Compound & Space group & System & Method & Remark & Result \\
\hline
As vacancy near the heterointerface of Al₀.₂₅Ga₀.₇₅As grown pseudomorphically on GaAs(001) & - & 2.1 angstroms inside the Al₀.₂₅Ga₀.₇₅As from interface 1, at a site with 1 Al and 3 Ga bonds & HSE06 & one site in one model; one charge is only metastable; this method missed its lab check & transition level above valence band of Al0.25Ga0.75As (+2/+1) -0.16 eV; transition level below conduction band of Al0.25Ga0.75As (+2/+1) 1.73 eV \\
amorphous indium gallium oxide with an atomic In:Ga ratio of 1:5 & - & Ga atom (with a share of the trapped electrons; neighbours O at 1.91, 1.99 and 2.03 Å; H at 1.72 Å; nearest metal In at 2.75 Å; 1.72 Å from the defect) at an O vacancy holding one H (charge -1; as H on metal; the missing O was bonded to 1 In and 2 Ga; nearest metals In at 1.9 Å, Ga at 2.0 Å, Ga at 2.8 Å, Ga at 3.5 Å and Ga at 3.6 Å) & r2SCAN & a learned potential made the glass; it may ionize in a larger cell; metals trap two of the electrons, and in HSE06 such forms are almost never as stable as charge +1 & gain of s electrons in the atom's sphere (relative to the same atom without the defect) 0.12 \\
amorphous In-Ga-Zn oxide (In:Ga:Zn = 1:2:1) & - & O atom (bonded to 2 Ga and 2 Zn; 3.81 Å from the defect) at interstitial H (charge -1; as a hydroxyl; nearest metals Zn at 2.3 Å, Zn at 2.4 Å, Ga at 2.6 Å, Zn at 2.8 Å and Ga at 3.1 Å) & LAK on r2SCAN geometries & such values missed their lab check; a learned potential made the glass; metals trap two of the electrons, and in HSE06 such forms are almost never as stable as charge +1; the sign means little, as η is near 1 & quadrupole coupling C_Q of ¹⁷O 2.06 MHz \\
TaC & Fm-3m & interstitial Br, Br takes a site of C and pushes that atom out, under 1 bar of Br2, if no compound forms & r2SCAN & not checked against measurements; the small cell strains the interstitial, raising its energy & log10 of the solubility in Br atoms per host atom (100 °C) -145.9; log10 of the solubility in Br atoms per host atom (400 °C) -82.8; log10 of the solubility in Br atoms per host atom (800 °C) -53.5 \\
amorphous gallium zinc oxide with an atomic Ga:Zn ratio of 1:2 & - & O atom (neighbours Ga at 1.83 Å (which has 4 O), Zn at 1.90 Å (3 O), Zn at 2.01 Å (4 O); 2.82 Å from the defect) at an O vacancy (charge 0; the missing O was bonded to 1 Ga and 3 Zn; nearest metals Zn at 1.5 Å, Ga at 1.7 Å, Zn at 2.0 Å, Zn at 3.1 Å and Zn at 3.2 Å) & r2SCAN with half a core hole & such values missed their lab check; a learned potential made the glass & shift of the onset of the O K-edge absorption (relative to the same atom without the defect) -1.25 eV; shift of the centroid of the O K-edge absorption (relative to the same atom without the defect) -0.11 eV \\
bare β-Ga2O3(010) & - & reaction H2O → OH* + H* (dissociative adsorption), 1.37 nm² cell & r2SCAN+rVV10 & this method missed its lab check on barriers; no saddle was found; the barrier from the intact adsorbed state is unknown & activation barrier (from the start of the path) 0.00 eV \\
zinc-blende ZnSe & F-43m & C on Se's site, charge -2 & HSE06 (partly with r2SCAN force constants) + T-matrix & not checked against measurements; the defect's scattering is probably a little low; a charged defect's resonance can depend on the cell's size & lowest resonant phonon-scattering frequency (sharp or broad, from the scattering phase shifts) 3.1 THz \\
NiCl adsorbed on Al/Ni-terminated NiAl(110) precovered with 12.8 H per nm² & - & 0.94 nm² cell & rev-vdW-DF2 & - & net Bader charge on the adsorbate -0.63 e; work function change on adsorption 0.23 eV; highest harmonic wavenumber of the adsorbate 332 cm-1 \\
monoclinic ZrO2 & P21/c & Pb on Zr's site, charge +1, spin 1/2, about C1 symmetry, nucleus: O with 3 Zr at 2.12 to 2.17 Å and 1 O at 2.31 Å, 2.31 Å from the atom with the most spin & PBEsol on HSE06 geometries & - & isotropic ¹⁷O hyperfine coupling a -33.1 MHz; axial ¹⁷O hyperfine coupling b (A∥ = a + 2b) -54.0 MHz; quadrupole coupling eQVzz/h of ¹⁷O -5.46 MHz; net spin on the atom (in its Voronoi cell) 0.353 electrons \\
GaAs (F-43m) at a substitutional Cl doping level of 6.9×10²⁰ cm⁻³ (As-site dopant fraction x = 3.12%) & - & periodically repeated neutral impurities of C2v symmetry, r2SCAN lattice of the pure host, spin-orbit coupling not included & TASK on r2SCAN geometries & not checked against measurements; other states lie between the host-like edges & calculated gap between the doped cell's filled and empty bands (at the sampled k-points) 1.509 eV \\
amorphous In-Ga-Zn-O (In:Ga:Zn = 4:2:3) & - & In atom (bonded to 5 O; 2.71 Å from the defect) at interstitial H (charge +1; as a hydroxyl; nearest metals In at 2.6 Å, In at 2.7 Å, In at 2.8 Å, In at 2.9 Å and Ga at 3.1 Å) & HSE06 on r2SCAN geometries & such values missed their lab check, which had only other elements; a learned potential made the glass & quadrupole coupling C_Q of ¹¹⁵In 224 MHz \\
SiMe3(NHSiMe3) adsorbed on chlorinated rutile TiO2(110), with 2.6 terminal Cl and 2.6 bridging Cl per nm² & - & coverage 0.87 × 10¹⁴ cm⁻², molecular state & rev-vdW-DF2//r2SCAN+rVV10 & not checked against measurements; depends on the slab's thickness & adsorption energy (negative if bound) -0.76 eV \\
Ni(PF₃)₄(ads) → Ni(PF₃)₃(ads) + PF₃(ads) on NiSi(010) (Ni–Si termination, axis order b < a < c) & - & - & harmonic transition-state theory on r2SCAN+rVV10//rev-vdW-DF2 & the same calculation in rev-vdW-DF2 missed its lab check on barriers; the surface itself rearranges; only an estimate, as no saddle converged & log10 of the forward rate constant in s⁻¹ (200 °C) -1.1; log10 of the forward rate constant in s⁻¹ (300 °C) 1.3; log10 of the forward rate constant in s⁻¹ (400 °C) 2.9; log10 of the backward rate constant in s⁻¹ (300 °C, per site at unit coverages) -13.8; log10 of the reaction probability per collision from the gas (300 °C) -11.2 \\
tin-doped 2H-WS₂ (P63/mmc) at a doping level of 7.7×10²⁰ atoms/cm³ (4.17% W-site substitution) & - & bulk layered compound, periodic impurities in the neutral charge state, lattice vectors from r2SCAN+rVV10 before doping, SOC off & r2SCAN on r2SCAN+rVV10 geometries & not checked against measurements; its carriers are neither clearly free nor bound & energy of the conduction valley at 0.25 of the way from K to H relative to the band edge (undoped host) 0.168 eV; change on doping in the energy of the conduction valley at 0.25 of the way from K to H relative to the band edge -0.037 eV \\
amorphous In-Ga-Zn-O (In:Ga:Zn = 2:3:1) & - & nearest metal to an H on metal at interstitial H (charge -1) & r2SCAN & such values missed their lab check, which had only other elements; a learned potential made the glass; some sites aren't minima in HSE06; some sites include a lasting rearrangement of the glass; most sites probably have a lower form & size of the quadrupole coupling C_Q of ¹¹⁵In (mean over 11 sites where that is In) 275 MHz; size of the quadrupole coupling C_Q of ¹¹⁵In (lowest of 11 sites where that is In) 127 MHz; size of the quadrupole coupling C_Q of ¹¹⁵In (highest of 11 sites where that is In) 409 MHz; scatter (1σ) of the size of the quadrupole coupling C_Q of ¹¹⁵In (over 11 sites where that is In) 86 MHz; size of the quadrupole coupling C_Q of ¹¹⁵In (mean over the 5 sites where it's bonded to 4 O and 1 H) 290 MHz; size of the quadrupole coupling C_Q of ¹¹⁵In (mean over the 6 sites where it's bonded to 5 O and 1 H) 262 MHz \\
Mo (molybdenum) & Im3̄m & randomly distributed substitutional W on Mo sites, 25.0 defects per 100 lattice sites & PBEsol & - & density 12.8 g/cm³; volume change from the perfect crystal with as many sites (uncertain by 0.5 points or more) 0.6 % \\
Ge (germanium) & - & Ga–N complex (Ga_Ge–N_Ge), at the measured lattice, charge -1, spin 1/2, about C3v symmetry, nucleus: Ge with 4 Ge at 2.45 to 2.48 Å, 4.21 Å from the atom with the most spin, mean of 6 alike & PBEsol on HSE06 geometries & the cell is far too small for this state; sensitive to the k-mesh; rough, as it's sensitive to the k-mesh; the isotropic part lacks core polarization & isotropic ⁷³Ge hyperfine coupling a -17.6 MHz; axial ⁷³Ge hyperfine coupling b (A∥ = a + 2b) -0.44 MHz \\
wurtzite AlN & P63mc & Ag on Al's site, charge 0, spin 1, about C1 symmetry, nucleus: Al with 4 N at 1.87 to 1.89 Å, 1.87 Å from the atom with the most spin, the higher in axial coupling's size of 2 such & r2SCAN on HSE06 geometries & the isotropic part lacks core polarization & isotropic ²⁷Al hyperfine coupling a -10.0 MHz; axial ²⁷Al hyperfine coupling b (A∥ = a + 2b) 0.42 MHz \\
pristine Ta(110) & - & surface Ta atom (bonded to H and 10 Ta, and to P of the adsorbate; 0.1 Å above the adsorbate-free surface's top heavy atom; Ta-Ta 2.86 to 3.31 Å, Ta-adsorbate P 2.61 Å) beside reacted PH3 (split into P (on Ta) and 3 × H (on Ta)), at a coverage of 0.81/nm² & PBEsol ΔSCF on r2SCAN+rVV10 geometries & its lab check passed, but had no case like this; other products may be lower & core-level Ta 4f7/2 binding energy (from the Fermi level, calibrated to one measured line) 22.14 eV; core-level Ta 4f7/2 binding-energy shift (relative to the substrate's own line) 0.57 eV \\
amorphous In-Ga-Zn oxide (In:Ga:Zn = 2:1:1) & - & Zn atom (bonded to 4 O; to 5 O without the defect; 2.19 Å from the defect) at an O vacancy holding one H (charge -1; as H on metal; the missing O was bonded to 3 In and 1 Zn; nearest metals In at 1.8 Å, In at 2.1 Å, Zn at 2.2 Å, In at 2.3 Å and Ga at 3.2 Å) & LAK on r2SCAN geometries & such values missed their lab check; a learned potential made the glass; it may ionize in a larger cell; metals trap two of the electrons, and in HSE06 such forms are almost never as stable as charge +1 & quadrupole coupling C_Q of ⁶⁷Zn 44.4 MHz \\
Ag (elemental silver) & Fm3̄m & Cu diffusion by exchange with a vacancy, substituting for Ag, as a complex with a vacant Ag site & r2SCAN & - & Bader charge of Cu (in the lowest state) 0.11 e; magnetic moment of Cu (in the lowest state) 0 μB; relaxation volume (in the lowest state) -11.0 Å³; shortest Cu-Ag distance (in the lowest state) 2.84 Å \\
the transition state of the gas-phase insertion Ti(CH3)2Cp2 + SiF2 → Ti(SiF2CH3)(CH3)Cp2 & - & singlet path & ωB97X-D3(BJ) & - & magnitude of the imaginary frequency 122 cm-1; total Hirshfeld charge on the first reactant's atoms 0.22 e \\
Cu & Fm-3m & cleavage through a sheet of As on Cu sites in the (100) plane, 3.92 As per nm² or 1 per 4 primitive cells of the plane, neutral cell, cut between atomic planes 1.79 Å apart & RPBE on rescaled r2SCAN geometries & not checked against measurements & relaxed work of separation (both faces together) 1.928 J/m² \\
bare Pd(111) & - & ordered monolayer of the carboxylic acid C11H5F17O2 (R-COOH → RCOO* + ½ H2, R = 1H,1H,2H,2H-perfluorodecyl), 3.05 molecules per nm², 1 per cell & optB88-vdW on rev-vdW-DF2 geometries & this kind of calculation missed its lab check; r2SCAN+rVV10's magnetism here may be an artefact; such changes were mostly too negative; noisy by about 0.05 eV & change in work function on coating 0.63 eV \\